r2SCAN+rVV10 gives Cr on Hf's site in free-standing monolayer 1T-HfSe2 (remark: a shallow level, mostly set by the cell's size; depends on the cell's size; such values missed their lab check) a transition level above valence band (0/-1) of 0.18 eV, a transition level below conduction band (0/-1) of 0.77 eV and a transition level relative to the vacuum level (0/-1) of -5.71 eV.
G0W0 from r2SCAN + r2SCAN relaxation energies predicts that interstitial Ta in wurtzite GaN (P63mc) (remark: a lower state may be missing; spin-orbit coupling matters here, and is left out; less sure for a partly filled d or f shell; an unsure finite-size correction; a charge may not be stable; the host's gap may be too narrow; the guest may have taken a host atom's site; not converged with the cell's size; not checked against measurements) has a transition level above valence band (+5/+4) of 0.66 eV and a transition level above valence band (+4/+3) of 0.78 eV.
r2SCAN+rVV10 predicts that (OH)_S defect in isolated 1L 1T-PtS2 (remark: such values missed their lab check) has a transition level above valence band (+1/0) of 1.08 eV, a transition level below conduction band (+1/0) of 0.98 eV, a transition level relative to the vacuum level (+1/0) of -5.60 eV, a transition level above valence band (0/-1) of 1.89 eV, a transition level below conduction band (0/-1) of 0.17 eV and a transition level relative to the vacuum level (0/-1) of -4.79 eV.
HISS gives Ni replacing Si in zinc-blende SiGe (ordered compound, not a random alloy, M_tot(q = 0) = 2 μB, M_tot(q = -1) = 1 μB) (remark: the same atoms are lower as another defect; the spin is unsure; this method missed its lab check) a transition level above valence band (0/-1) of 0.43 eV and a transition level below conduction band (0/-1) of 0.92 eV.
DD-RSH-CAM gives F on Te's site in α-GeTe (R3m) (remark: spin-orbit coupling matters here, and is left out; a charge may not be stable; this method missed its lab check) a transition level above valence band (+1/-1) of 0.45 eV and a transition level below conduction band (+1/-1) of 0.09 eV.
DFT-HSE06 predicts that the vacancy–F complex (V(O)–F(O)) in theta-Al2O3 (most favourable atomic arrangement for each defect charge) (remark: its two charges lie on unlike sites or axes; not checked against measurements) has a transition level above valence band (0/-1) of 5.92 eV, a pressure coefficient of the transition level's height above the valence band (0/-1) of 11 meV/GPa and a pressure coefficient of the transition level's depth below the conduction band (0/-1) of 34 meV/GPa.
r2SCAN+rVV10 predicts that substitutional nitrogen on the selenium sublattice of an unsupported 2H-WSe2 monolayer at 2% tensile biaxial strain (remark: such values missed their lab check) has a transition level above valence band (+1/0) of -0.10 eV, a transition level below conduction band (+1/0) of 1.55 eV, a transition level relative to the vacuum level (+1/0) of -5.54 eV, a transition level above valence band (0/-1) of 0.79 eV, a transition level below conduction band (0/-1) of 0.66 eV and a transition level relative to the vacuum level (0/-1) of -4.64 eV.
DD-r2SCAN gives Co replacing La in A-La2O3 (most favourable atomic arrangement for each defect charge) (remark: not checked against measurements) a transition level above valence band (0/-1) of 2.55 eV, a pressure coefficient of the transition level's height above the valence band (0/-1) of 6 meV/GPa and a pressure coefficient of the transition level's depth below the conduction band (0/-1) of -3 meV/GPa.
DD-RSH-CAM predicts that interstitial Ta in tetragonal PbTiO3 (P4mm) (remark: a lower state may be missing; spin-orbit coupling matters here, and is left out; a less sure level; less sure for a partly filled d or f shell; a charge may not be stable; the guest may have taken a host atom's site; this method missed its lab check) has a transition level above valence band (+4/+3) of 2.70 eV, a transition level below conduction band (+4/+3) of 1.18 eV, a transition level above valence band (+3/+2) of 2.72 eV and a transition level below conduction band (+3/+2) of 1.16 eV.
DD-RSH-CAM predicts that Na replacing Y in rhombohedral YOF (remark: the host's gap may be too wide) has a transition level above valence band (0/-2) of 3.12 eV and a transition level below conduction band (0/-2) of 5.40 eV.
DFT-HSE06 gives substitutional Ni in cubic diamond (C) (spin state with total moment 0 μB for defect charge +2 and 1 μB for defect charge +1) a transition level above valence band (+2/+1) of 0.24 eV and a transition level below conduction band (+2/+1) of 5.05 eV.
DFT-HSE06 gives interstitial O in amorphous In-Ga-Zn oxide (In:Ga:Zn = 1:2:1) (at a site where it rests at charge 0 as a peroxide ion, with O bonded to Zn at 2.04 Å, Zn at 2.04 Å, Zn at 2.05 Å, and O bonded to Ga at 2.01 Å, In at 2.20 Å) (remark: a learned potential made the glass; not checked against measurements, and a related check on crystals missed; one site in one model; includes a lasting rearrangement of the glass) a transition level above valence band (0/-2) of 1.58 eV.
r2SCAN with HSE06 band edges predicts that the P interstitial in HfZrO4 (P21) (chemically ordered alloy) (remark: a lower state may be missing; the guest may have taken a host atom's site; the host's gap may be too narrow) has a transition level above valence band (-1/-3) of 3.89 eV and a transition level below conduction band (-1/-3) of 1.81 eV.
DFT-HSE06 predicts that Zr on B's site in Al7BN8 (Cm) (an ordered alloy) (remark: less sure for a partly filled d or f shell; the host's gap may be too narrow; this method missed its lab check) has a transition level above valence band (+1/0) of 4.08 eV and a transition level below conduction band (+1/0) of 0.97 eV.
DD-RSH-CAM gives Bi replacing Zn in Zn2SnO4 (P4122) (at the 4c position, 4 × O at ⟨d⟩ = 1.99 Å) (remark: spin-orbit coupling matters here, and is left out; the host's gap may be too wide) a transition level above valence band (+2/+1) of 1.81 eV and a transition level below conduction band (+2/+1) of 2.97 eV.
r2SCAN+rVV10 gives Ti on S's site in free-standing monolayer 1T-SnS2 (remark: the same atoms are lower as another defect; an unsure charge correction; such values missed their lab check) a transition level above valence band (+2/+1) of 0.51 eV, a transition level below conduction band (+2/+1) of 1.44 eV and a transition level relative to the vacuum level (+2/+1) of -6.60 eV.
G0W0 from r2SCAN + r2SCAN relaxation energies predicts that Si replacing Hf in ferroelectric orthorhombic HfO2 (remark: the host's gap may be too narrow; not converged with the cell's size; not checked against measurements) has a transition level above valence band (-1/-2) of 5.14 eV.
r2SCAN+rVV10 predicts that Mo-substitutional Cu in freestanding ML 2H-MoS2 (remark: such values missed their lab check) has a transition level above valence band (-1/-2) of 2.19 eV, a transition level below conduction band (-1/-2) of -0.43 eV and a transition level relative to the vacuum level (-1/-2) of -3.97 eV.
r2SCAN+rVV10 with HSE06 band edges gives the Ni interstitial in GeAsSe (Pnna) (remark: a lower state may be missing; less sure for a partly filled d or f shell) a transition level above valence band (+1/0) of 0.90 eV and a transition level below conduction band (+1/0) of 1.37 eV.
DFT-HSE06 gives a vacancy of As next to a vacancy of B in cubic BAs (F-43m) (in its lowest form at each charge) (remark: not checked against measurements) a transition level above valence band (+1/0) of 0.11 eV, a pressure coefficient of the transition level's height above the valence band (+1/0) of -43 meV/GPa and a pressure coefficient of the transition level's depth below the conduction band (+1/0) of 36 meV/GPa.
r2SCAN+rVV10 gives O_ad on free-standing ML BiOCl (remark: the same atoms are lower as another defect; a charge between them is left out, and may be lower; such values missed their lab check) a transition level above valence band (+2/0) of 0.60 eV, a transition level below conduction band (+2/0) of 2.60 eV and a transition level relative to the vacuum level (+2/0) of -7.11 eV.
DD-r2SCAN gives a silicon–carbon divacancy (V(Si)–V(C)) in 4H-SiC (hexagonal Si site plus cubic (k) C site, M(q = +1) = 1 μ_B, M(q = 0) = 2 μ_B) (remark: the spin is unsure; may be a broken-symmetry spin state) a transition level above valence band (+1/0) of 1.25 eV and a transition level below conduction band (+1/0) of 2.25 eV.
DFT-HSE06 predicts that a vacancy of B next to interstitial H in BN (F-43m) (in its lowest form at each charge) (remark: not checked against measurements) has a transition level above valence band (-1/-2) of 2.55 eV, a pressure coefficient of the transition level's height above the valence band (-1/-2) of 4 meV/GPa and a pressure coefficient of the transition level's depth below the conduction band (-1/-2) of 0 meV/GPa.
DFT-HSE06 predicts that the vacancy–Y complex (V(Al)–Y(Al)) in wurtzite AlN (spin state with total moment 3 μB for defect charge 0 and 2 μB for defect charge -1) (remark: the spin is unsure) has a transition level above valence band (0/-1) of 1.67 eV and a transition level below conduction band (0/-1) of 3.92 eV.
DD-RSH-CAM gives P replacing O in bixbyite In2O3 (remark: an unsure finite-size correction; the host's gap may be too wide; this method missed its lab check) a transition level above valence band (+5/+3) of 3.02 eV and a transition level below conduction band (+5/+3) of 0.66 eV.
r2SCAN+rVV10 + spin-orbit coupling predicts that Co-doped 2H-WS2 monolayer (free-standing) with Co replacing W and a neighbouring adsorbed H atom (remark: such values missed their lab check) has a transition level above valence band (-1/-2) of 2.16 eV, a transition level below conduction band (-1/-2) of -0.44 eV and a transition level relative to the vacuum level (-1/-2) of -3.57 eV.
G0W0 from r2SCAN + r2SCAN relaxation energies predicts that the W interstitial in B4C (Cm) (remark: a lower state may be missing; spin-orbit coupling matters here, and is left out; less sure for a partly filled d or f shell; a charge may not be stable; the host's gap may be too narrow; not converged with the cell's size; not checked against measurements) has a transition level above valence band (+2/+1) of 1.59 eV, a transition level above valence band (+1/0) of 1.70 eV and a transition level above valence band (-2/-3) of 3.88 eV.
rev-vdW-DF2 predicts that the V_Se–V_Se vacancy pair (adjacent sites, same plane) in free-standing puckered ML SnSe (remark: such values missed their lab check) has a transition level above valence band (+1/0) of 0.19 eV, a transition level below conduction band (+1/0) of 0.82 eV and a transition level relative to the vacuum level (+1/0) of -4.34 eV.
r2SCAN with HSE06 band edges gives interstitial Cl in HfSiO4 (I41/amd) (remark: a lower state may be missing; the guest may have taken a host atom's site; the host's gap may be too narrow; the carriers probably lie mostly on the host's atoms) a transition level above valence band (-1/-3) of 5.89 eV and a transition level below conduction band (-1/-3) of 1.36 eV.
DD-PBE0 on r2SCAN geometries gives a single interstitial Mo atom in a-HfSiO4 (averaged over the lowest-energy site in each cell) (remark: not checked against measurements; a learned potential made the glass; charge or spin leaves the guest in some cells) a transition level above valence band (+1/0) of 5.40 eV.
DFT-HSE06 predicts that the C interstitial in low quartz (SiO2) (remark: a lower state may be missing; the carriers may be the host's own; a charge may not be stable; the host's gap may be too narrow; this method missed its lab check) has a transition level above valence band (+4/+2) of 0.58 eV and a transition level below conduction band (+4/+2) of 7.24 eV.
r2SCAN+rVV10 predicts that P on the S sublattice in 2D Janus MoSSe (2H, free-standing monolayer) (remark: such values missed their lab check) has a transition level above valence band (+1/0) of -0.27 eV, a transition level below conduction band (+1/0) of 1.94 eV, a transition level relative to the vacuum level (+1/0) of -6.15 eV, a transition level above valence band (0/-1) of 0.71 eV, a transition level below conduction band (0/-1) of 0.96 eV and a transition level relative to the vacuum level (0/-1) of -5.17 eV.